compound & symmetry & case & method & remark & highest Γ-point phonon frequency [cm^-1] \\
\hline
Pd$_{2}$V$_{3}$ & #139 & - & PET-OMat-S (machine-learned potential) & without LO-TO splitting & 319 \\
MgCaS$_{2}$ & #123 & - & PET-OMAD-S (machine-learned potential) & without LO-TO splitting & 317 \\
Mn$_{2}$CoFe$_{3}$ & #123 & pressure: 10 GPa & DFT-r2SCAN & doubtful; without LO-TO splitting & 334 \\
HgBe$_{3}$S$_{3}$Se & #156 & - & BLYP+U & without LO-TO splitting & 597 \\